DFT results

- Ru(0001)/amorphous SiO2/Ru(0001) with an excess of 1.1 O atoms nm⁻², Ru atom (bonded to 1 O at 1.93 Å and 9 Ru at 2.55 to 2.75 Å; bonded to the added O; 4.1 Å into the electrode from the electrode's other outer plane) at interstitial O (3.5 Å into the electrode from the electrode's outer plane) in a stack: PBEsol ΔSCF on r2SCAN geometries (remark: atoms' shifts narrowly missed their lab check; one small model of the interface) Ru 3d core-level shift (CLS) referenced to the same atom in the defect-free cell 0.21 eV, initial-state part of the defect-induced Ru 3d BE shift (same atom, with vs. without the defect) 0.24 eV, Ru 3d chemical shift due to final-state effects, relative to the same atom in the defect-free system -0.03 eV